{"compound": "BaSn3", "space_group": "P63/mmc", "system": "r2SCAN structure", "method": "PBEsol", "Sharvin conductance per unit area through the (0001) plane [×10¹⁵ S/m²]": 0.649, "Sharvin conductance per unit area through the (10-10) plane [×10¹⁵ S/m²]": 0.196, "Sharvin conductance per unit area through the (11-20) plane [×10¹⁵ S/m²]": 0.199, "Sharvin conductance per unit area through the (10-11) plane [×10¹⁵ S/m²]": 0.517}
{"compound": "B6Ni12Sr", "space_group": "R-3m, rhombohedral", "system": "at the r2SCAN equilibrium geometry", "method": "r²SCAN with spin–orbit coupling", "Sharvin conductance per unit area through the (0001) plane [×10¹⁵ S/m²]": 0.517, "Sharvin conductance per unit area through the (10-10) plane [×10¹⁵ S/m²]": 0.518, "Sharvin conductance per unit area through the (11-20) plane [×10¹⁵ S/m²]": 0.508, "Sharvin conductance per unit area through the (10-11) plane [×10¹⁵ S/m²]": 0.512}
{"compound": "L21 Cu2InTi", "system": "at the r2SCAN equilibrium geometry", "method": "LAK", "Sharvin conductance per unit area through the (001) plane [×10¹⁵ S/m²]": 0.561, "Sharvin conductance per unit area through the (110) plane [×10¹⁵ S/m²]": 0.596, "Sharvin conductance per unit area through the (111) plane [×10¹⁵ S/m²]": 0.638}
{"compound": "Sc2Ni2Sn", "space_group": "P4/mbm", "system": "r2SCAN structure", "method": "r2SCAN", "Sharvin conductance per unit area through the (001) plane [×10¹⁵ S/m²]": 0.767, "Sharvin conductance per unit area through the (100) plane [×10¹⁵ S/m²]": 0.440, "Sharvin conductance per unit area through the (110) plane [×10¹⁵ S/m²]": 0.419, "Sharvin conductance per unit area through the (101) plane [×10¹⁵ S/m²]": 0.761, "Sharvin conductance per unit area through the (111) plane [×10¹⁵ S/m²]": 0.739}
{"compound": "C14 CdCu2", "method": "r2SCAN", "remark": "not checked against measurements", "Sharvin conductance per unit area through the (0001) plane [×10¹⁵ S/m²]": 0.700, "Sharvin conductance per unit area through the (10-10) plane [×10¹⁵ S/m²]": 0.803, "Sharvin conductance per unit area through the (11-20) plane [×10¹⁵ S/m²]": 0.830, "Sharvin conductance per unit area through the (10-11) plane [×10¹⁵ S/m²]": 0.793, "ballistic conductance per area, mean over all planes [×10¹⁵ S/m²]": 0.790}
{"compound": "CuAl2-type AgIn2", "method": "r²SCAN with spin–orbit coupling", "remark": "not checked against measurements", "Sharvin conductance per unit area through the (001) plane [×10¹⁵ S/m²]": 0.797, "Sharvin conductance per unit area through the (100) plane [×10¹⁵ S/m²]": 0.791, "Sharvin conductance per unit area through the (110) plane [×10¹⁵ S/m²]": 0.729, "Sharvin conductance per unit area through the (101) plane [×10¹⁵ S/m²]": 0.764, "Sharvin conductance per unit area through the (111) plane [×10¹⁵ S/m²]": 0.780, "ballistic conductance per area, mean over all planes [×10¹⁵ S/m²]": 0.775}
{"compound": "orthorhombic Ni3Sn2", "system": "r²SCAN geometry, b < a < c setting", "method": "PBEsol", "Sharvin conductance per unit area through the (001) plane [×10¹⁵ S/m²]": 0.426, "Sharvin conductance per unit area through the (100) plane [×10¹⁵ S/m²]": 0.660, "Sharvin conductance per unit area through the (010) plane [×10¹⁵ S/m²]": 0.485, "Sharvin conductance per unit area through the (110) plane [×10¹⁵ S/m²]": 0.529, "Sharvin conductance per unit area through the (101) plane [×10¹⁵ S/m²]": 0.576, "Sharvin conductance per unit area through the (011) plane [×10¹⁵ S/m²]": 0.465}
{"compound": "SrAu5", "space_group": "P6/mmm", "system": "r2SCAN structure", "method": "HSE06", "Sharvin conductance per unit area through the (0001) plane [×10¹⁵ S/m²]": 0.698, "Sharvin conductance per unit area through the (10-10) plane [×10¹⁵ S/m²]": 0.471, "Sharvin conductance per unit area through the (11-20) plane [×10¹⁵ S/m²]": 0.485, "Sharvin conductance per unit area through the (10-11) plane [×10¹⁵ S/m²]": 0.642}
{"compound": "AlPt2", "space_group": "Pnma, orthorhombic", "system": "r²SCAN geometry, b < a < c setting", "method": "r²SCAN with spin–orbit coupling", "Sharvin conductance per unit area through the (001) plane [×10¹⁵ S/m²]": 0.513, "Sharvin conductance per unit area through the (100) plane [×10¹⁵ S/m²]": 0.318, "Sharvin conductance per unit area through the (010) plane [×10¹⁵ S/m²]": 0.450, "Sharvin conductance per unit area through the (110) plane [×10¹⁵ S/m²]": 0.416, "Sharvin conductance per unit area through the (101) plane [×10¹⁵ S/m²]": 0.397, "Sharvin conductance per unit area through the (011) plane [×10¹⁵ S/m²]": 0.491}
{"compound": "AuMg3", "space_group": "P-3c1, trigonal", "system": "at the r2SCAN equilibrium geometry", "method": "PBEsol", "Sharvin conductance per unit area through the (0001) plane [×10¹⁵ S/m²]": 0.409, "Sharvin conductance per unit area through the (10-10) plane [×10¹⁵ S/m²]": 0.488, "Sharvin conductance per unit area through the (11-20) plane [×10¹⁵ S/m²]": 0.503, "Sharvin conductance per unit area through the (10-11) plane [×10¹⁵ S/m²]": 0.476}
{"compound": "Ag2CaGe2", "space_group": "I4/mmm, tetragonal", "method": "LAK", "remark": "not checked against measurements", "Sharvin conductance per unit area through the (001) plane [×10¹⁵ S/m²]": 0.539, "Sharvin conductance per unit area through the (100) plane [×10¹⁵ S/m²]": 0.421, "Sharvin conductance per unit area through the (110) plane [×10¹⁵ S/m²]": 0.441, "Sharvin conductance per unit area through the (101) plane [×10¹⁵ S/m²]": 0.447, "Sharvin conductance per unit area through the (111) plane [×10¹⁵ S/m²]": 0.445, "ballistic conductance per area, mean over all planes [×10¹⁵ S/m²]": 0.473}
{"compound": "BePd3", "space_group": "Cmcm, orthorhombic", "system": "r2SCAN cell and atomic positions, with b > c > a", "method": "PBEsol", "Sharvin conductance per unit area through the (001) plane [×10¹⁵ S/m²]": 0.529, "Sharvin conductance per unit area through the (100) plane [×10¹⁵ S/m²]": 0.750, "Sharvin conductance per unit area through the (010) plane [×10¹⁵ S/m²]": 0.565, "Sharvin conductance per unit area through the (110) plane [×10¹⁵ S/m²]": 0.726, "Sharvin conductance per unit area through the (101) plane [×10¹⁵ S/m²]": 0.712, "Sharvin conductance per unit area through the (011) plane [×10¹⁵ S/m²]": 0.524}
{"compound": "CPV3", "space_group": "Cmcm, orthorhombic", "system": "r2SCAN cell and atomic positions, with b > c > a", "method": "r2SCAN", "Sharvin conductance per unit area through the (001) plane [×10¹⁵ S/m²]": 0.758, "Sharvin conductance per unit area through the (100) plane [×10¹⁵ S/m²]": 0.677, "Sharvin conductance per unit area through the (010) plane [×10¹⁵ S/m²]": 0.453, "Sharvin conductance per unit area through the (110) plane [×10¹⁵ S/m²]": 0.657, "Sharvin conductance per unit area through the (101) plane [×10¹⁵ S/m²]": 0.714, "Sharvin conductance per unit area through the (011) plane [×10¹⁵ S/m²]": 0.674}
{"compound": "CaLiSi2", "space_group": "Pnma, orthorhombic", "system": "r²SCAN geometry, b < a < c setting", "method": "HSE06", "Sharvin conductance per unit area through the (111) plane [×10¹⁵ S/m²]": 0.343}
{"compound": "Zr3Ga5", "space_group": "Cmcm", "system": "r2SCAN structure, axes b < a < c", "method": "HSE06", "Sharvin conductance per unit area through the (001) plane [×10¹⁵ S/m²]": 0.341, "Sharvin conductance per unit area through the (100) plane [×10¹⁵ S/m²]": 0.304, "Sharvin conductance per unit area through the (010) plane [×10¹⁵ S/m²]": 0.303, "Sharvin conductance per unit area through the (110) plane [×10¹⁵ S/m²]": 0.305, "Sharvin conductance per unit area through the (101) plane [×10¹⁵ S/m²]": 0.327, "Sharvin conductance per unit area through the (011) plane [×10¹⁵ S/m²]": 0.326}
{"compound": "gamma-MoNi3", "system": "axes labelled so that a is shorter than b", "method": "r2SCAN", "remark": "not checked against measurements", "Sharvin conductance per unit area through the (001) plane [×10¹⁵ S/m²]": 0.393, "Sharvin conductance per unit area through the (100) plane [×10¹⁵ S/m²]": 0.473, "Sharvin conductance per unit area through the (010) plane [×10¹⁵ S/m²]": 1.19, "Sharvin conductance per unit area through the (110) plane [×10¹⁵ S/m²]": 0.824, "Sharvin conductance per unit area through the (101) plane [×10¹⁵ S/m²]": 0.461, "Sharvin conductance per unit area through the (011) plane [×10¹⁵ S/m²]": 0.825}
{"compound": "CrB-type nickel monoboride", "method": "PBEsol", "remark": "not checked against measurements", "Sharvin conductance per unit area through the (001) plane [×10¹⁵ S/m²]": 0.859, "Sharvin conductance per unit area through the (100) plane [×10¹⁵ S/m²]": 0.581, "Sharvin conductance per unit area through the (010) plane [×10¹⁵ S/m²]": 0.706, "Sharvin conductance per unit area through the (110) plane [×10¹⁵ S/m²]": 0.600, "Sharvin conductance per unit area through the (101) plane [×10¹⁵ S/m²]": 0.684, "Sharvin conductance per unit area through the (011) plane [×10¹⁵ S/m²]": 0.807}
{"compound": "Hf2Si", "space_group": "I4/mcm", "method": "PBEsol", "remark": "not checked against measurements", "Sharvin conductance per unit area through the (001) plane [×10¹⁵ S/m²]": 0.551, "Sharvin conductance per unit area through the (100) plane [×10¹⁵ S/m²]": 0.299, "Sharvin conductance per unit area through the (110) plane [×10¹⁵ S/m²]": 0.293, "Sharvin conductance per unit area through the (101) plane [×10¹⁵ S/m²]": 0.482, "Sharvin conductance per unit area through the (111) plane [×10¹⁵ S/m²]": 0.440, "ballistic conductance per area, mean over all planes [×10¹⁵ S/m²]": 0.401}
{"compound": "1T-CNb2S2", "space_group": "P-3m1, trigonal", "system": "at the r2SCAN equilibrium geometry", "method": "PBEsol", "remark": "without dispersion, so weakly bound layers or chains may lie too far apart", "Sharvin conductance per unit area through the (0001) plane [×10¹⁵ S/m²]": 0.0859, "Sharvin conductance per unit area through the (10-10) plane [×10¹⁵ S/m²]": 0.450, "Sharvin conductance per unit area through the (11-20) plane [×10¹⁵ S/m²]": 0.461, "Sharvin conductance per unit area through the (10-11) plane [×10¹⁵ S/m²]": 0.431}
{"compound": "GaGeSr", "space_group": "P6_3/mmc, hexagonal", "system": "at the r2SCAN equilibrium geometry", "method": "HSE06", "Sharvin conductance per unit area through the (0001) plane [×10¹⁵ S/m²]": 0.309, "Sharvin conductance per unit area through the (10-10) plane [×10¹⁵ S/m²]": 0.202, "Sharvin conductance per unit area through the (11-20) plane [×10¹⁵ S/m²]": 0.201, "Sharvin conductance per unit area through the (10-11) plane [×10¹⁵ S/m²]": 0.211}
{"compound": "Lu2Ir3Si5", "space_group": "Ibam", "system": "r2SCAN structure, axes c < a < b", "method": "PBEsol", "Sharvin conductance per unit area through the (001) plane [×10¹⁵ S/m²]": 0.302, "Sharvin conductance per unit area through the (100) plane [×10¹⁵ S/m²]": 0.226, "Sharvin conductance per unit area through the (010) plane [×10¹⁵ S/m²]": 0.245, "Sharvin conductance per unit area through the (110) plane [×10¹⁵ S/m²]": 0.249, "Sharvin conductance per unit area through the (101) plane [×10¹⁵ S/m²]": 0.291, "Sharvin conductance per unit area through the (011) plane [×10¹⁵ S/m²]": 0.287}
{"compound": "Y3AlC", "space_group": "Pm-3m", "system": "r2SCAN structure", "method": "PBEsol", "remark": "its Fermi surface is small, so slight doping could change this greatly", "Sharvin conductance per unit area through the (001) plane [×10¹⁵ S/m²]": 0.0370, "Sharvin conductance per unit area through the (110) plane [×10¹⁵ S/m²]": 0.0350, "Sharvin conductance per unit area through the (111) plane [×10¹⁵ S/m²]": 0.0346}
{"compound": "C2Lu2Re", "space_group": "Pnma, orthorhombic", "system": "r²SCAN geometry, b < a < c setting", "method": "HSE06", "Sharvin conductance per unit area through the (001) plane [×10¹⁵ S/m²]": 0.206, "Sharvin conductance per unit area through the (100) plane [×10¹⁵ S/m²]": 0.313, "Sharvin conductance per unit area through the (010) plane [×10¹⁵ S/m²]": 0.301, "Sharvin conductance per unit area through the (110) plane [×10¹⁵ S/m²]": 0.325, "Sharvin conductance per unit area through the (101) plane [×10¹⁵ S/m²]": 0.278, "Sharvin conductance per unit area through the (011) plane [×10¹⁵ S/m²]": 0.305}
{"compound": "AuSi3Sr", "space_group": "I4mm, tetragonal", "system": "at the r2SCAN equilibrium geometry", "method": "LAK", "Sharvin conductance per unit area through the (001) plane [×10¹⁵ S/m²]": 0.174, "Sharvin conductance per unit area through the (100) plane [×10¹⁵ S/m²]": 0.476, "Sharvin conductance per unit area through the (110) plane [×10¹⁵ S/m²]": 0.490, "Sharvin conductance per unit area through the (101) plane [×10¹⁵ S/m²]": 0.445, "Sharvin conductance per unit area through the (111) plane [×10¹⁵ S/m²]": 0.473}
{"compound": "CsCl-type RhZn", "system": "at the r2SCAN equilibrium geometry", "method": "r2SCAN", "Sharvin conductance per unit area through the (001) plane [×10¹⁵ S/m²]": 1.05, "Sharvin conductance per unit area through the (110) plane [×10¹⁵ S/m²]": 1.01, "Sharvin conductance per unit area through the (111) plane [×10¹⁵ S/m²]": 1.01}
{"compound": "SrPtSb", "space_group": "P-6m2", "system": "r2SCAN structure", "method": "r²SCAN with spin–orbit coupling", "remark": "without dispersion, so weakly bound layers or chains may lie too far apart", "Sharvin conductance per unit area through the (0001) plane [×10¹⁵ S/m²]": 0.255, "Sharvin conductance per unit area through the (10-10) plane [×10¹⁵ S/m²]": 0.504, "Sharvin conductance per unit area through the (11-20) plane [×10¹⁵ S/m²]": 0.524, "Sharvin conductance per unit area through the (10-11) plane [×10¹⁵ S/m²]": 0.451}
{"compound": "alpha-diniobium carbide", "space_group": "Pnma, orthorhombic", "system": "r²SCAN geometry, b < c < a setting", "method": "PBEsol", "Sharvin conductance per unit area through the (001) plane [×10¹⁵ S/m²]": 0.221, "Sharvin conductance per unit area through the (100) plane [×10¹⁵ S/m²]": 0.172, "Sharvin conductance per unit area through the (010) plane [×10¹⁵ S/m²]": 0.189, "Sharvin conductance per unit area through the (110) plane [×10¹⁵ S/m²]": 0.188, "Sharvin conductance per unit area through the (101) plane [×10¹⁵ S/m²]": 0.215, "Sharvin conductance per unit area through the (011) plane [×10¹⁵ S/m²]": 0.200}
{"compound": "LiPt", "space_group": "P-6m2, hexagonal", "method": "LAK", "remark": "not checked against measurements", "Sharvin conductance per unit area through the (0001) plane [×10¹⁵ S/m²]": 0.242, "Sharvin conductance per unit area through the (10-10) plane [×10¹⁵ S/m²]": 0.899, "Sharvin conductance per unit area through the (11-20) plane [×10¹⁵ S/m²]": 0.949, "Sharvin conductance per unit area through the (10-11) plane [×10¹⁵ S/m²]": 0.803, "ballistic conductance per area, mean over all planes [×10¹⁵ S/m²]": 0.769}
{"compound": "GePdTi", "space_group": "P-62m, hexagonal", "system": "at the r2SCAN equilibrium geometry", "method": "r²SCAN with spin–orbit coupling", "Sharvin conductance per unit area through the (0001) plane [×10¹⁵ S/m²]": 0.161, "Sharvin conductance per unit area through the (10-10) plane [×10¹⁵ S/m²]": 0.118, "Sharvin conductance per unit area through the (11-20) plane [×10¹⁵ S/m²]": 0.120, "Sharvin conductance per unit area through the (10-11) plane [×10¹⁵ S/m²]": 0.154}
{"compound": "Ge2PbSr2", "space_group": "Cmmm, orthorhombic", "system": "r2SCAN cell and atomic positions, with b > c > a", "method": "PBEsol", "Sharvin conductance per unit area through the (001) plane [×10¹⁵ S/m²]": 0.320, "Sharvin conductance per unit area through the (100) plane [×10¹⁵ S/m²]": 0.328, "Sharvin conductance per unit area through the (010) plane [×10¹⁵ S/m²]": 0.273, "Sharvin conductance per unit area through the (110) plane [×10¹⁵ S/m²]": 0.336, "Sharvin conductance per unit area through the (101) plane [×10¹⁵ S/m²]": 0.372, "Sharvin conductance per unit area through the (011) plane [×10¹⁵ S/m²]": 0.333}
{"compound": "LuGe2", "space_group": "Cmcm", "method": "r2SCAN", "remark": "not checked against measurements", "Sharvin conductance per unit area through the (111) plane [×10¹⁵ S/m²]": 0.635, "ballistic conductance per area, mean over all planes [×10¹⁵ S/m²]": 0.580}
{"compound": "BaBi3", "space_group": "Pm-3m, cubic", "system": "at the r2SCAN equilibrium geometry", "method": "LAK", "remark": "without dispersion, so weakly bound layers or chains may lie too far apart; the lattice has imaginary phonons at 295 K in one or more functionals", "Sharvin conductance per unit area through the (001) plane [×10¹⁵ S/m²]": 0.558, "Sharvin conductance per unit area through the (110) plane [×10¹⁵ S/m²]": 0.551, "Sharvin conductance per unit area through the (111) plane [×10¹⁵ S/m²]": 0.563}